Computed values

rutile tin dioxide, substitutional Cd impurity at the Sn site, charge +1, spin 3/2, about C1 symmetry, nucleus: Cd with 6 O at 2.11 to 2.31 Å, part of the defect, 2.3 Å from the atom with the most spin / PBEsol on HSE06 geometries (remark: another electronic state than HSE06's; the isotropic part lacks core polarization) / A_iso(¹¹¹Cd) 142 MHz / axial part (A∥ − a_iso)/2 of the cadmium-111 hyperfine interaction 10.3 MHz